Simulation summary

ScRh₆Ir (Fm3̄m, #225) | r2SCAN meta-GGA | Sc 3d electron count per atom (filled states) 1.8 | occupied Sc 3d band centre relative to EF -2.98 eV | Rh 4d electron count per atom (filled states) 8.2 | occupied Rh 4d band centre relative to EF -2.93 eV | Ir 5d electron count per atom (filled states) 7.8 | occupied Ir 5d band centre relative to EF -3.46 eV
C₁₀H₁₁MnO₃ (P2₁/m, #11) | r2SCAN+rVV10 | O 2p electron count per atom (filled states) 4.4 | occupied O 2p band center relative to the valence band maximum -5.86 eV
Gd2(C2O4)(HPO3)2·4H2O (P-1) | r2SCAN meta-GGA | Gd 5d electron count per atom (filled states) 1.1 | occupied Gd 5d band center relative to the valence band maximum -3.34 eV | Gd 4f electron count per atom (filled states) 7.1 | occupied Gd 4f band center relative to the valence band maximum -2.19 eV | H 1s electron count per atom (filled states) 0.5 | occupied H 1s band center relative to the valence band maximum -5.40 eV
Sc₁₂Co₆Zn (Im3̄, #204) | r2SCAN meta-GGA | Sc 3d electron count per atom (filled states) 1.9 | occupied Sc 3d band centre relative to EF -1.40 eV | Co 3d electron count per atom (filled states) 8.0 | occupied Co 3d band centre relative to EF -1.93 eV | Zn 3d electron count per atom (filled states) 9.9 | occupied Zn 3d band centre relative to EF -6.69 eV
MoNi₁₅Al₄ (P4/mmm, #123) | r2SCAN meta-GGA | Mo 4d electron count per atom (filled states) 5.4 | occupied Mo 4d band centre relative to EF -3.91 eV | Ni 3d electron count per atom (filled states) 8.8 | occupied Ni 3d band centre relative to EF -2.15 eV | Al 3p electron count per atom (filled states) 2.4 | occupied Al 3p band centre relative to EF -4.36 eV
La₂Rh₄Sn₃Bi (P4̄m2, #115) | r2SCAN meta-GGA | La 5d electron count per atom (filled states) 2.0 | occupied La 5d band centre relative to EF -2.36 eV | La 4f electron count per atom (filled states) 0.2 | occupied La 4f band centre relative to EF -1.65 eV | Rh 4d electron count per atom (filled states) 8.5 | occupied Rh 4d band centre relative to EF -2.45 eV
KGdP₄O₁₂ (C2/c, #15) | r2SCAN meta-GGA | P 3p electron count per atom (filled states) 1.1 | occupied P 3p band center relative to the valence band maximum -5.74 eV | O 2p electron count per atom (filled states) 5.0 | occupied O 2p band center relative to the valence band maximum -2.86 eV
Ni₂IrGe (P4/mmm, #123) | r2SCAN meta-GGA | Ni 3d electron count per atom (filled states) 8.8 | occupied Ni 3d band centre relative to EF -1.99 eV | Ir 5d electron count per atom (filled states) 8.1 | occupied Ir 5d band centre relative to EF -3.24 eV | Ge 4s electron count per atom (filled states) 1.5 | occupied Ge 4s band centre relative to EF -9.73 eV